Crystal  System  Method  Remark  IR intensity per cell with the field normal to the surface [km/mol]
silicon (100)-(2×1) surface with one NH2 group and one hydrogen atom per dimer and the groups lined up on one side of the row  band of the antisymmetric N-H stretch of NH2 bonded to Si (the higher in wavenumber of 2 such; one mode per cell) at the reacting site after the step N-H* + MoO2Cl2 → N-MoO2Cl* + HCl, cell area 1.2 nm²  DFT (PBEsol)  not checked against measurements; the product may have lower forms  1.1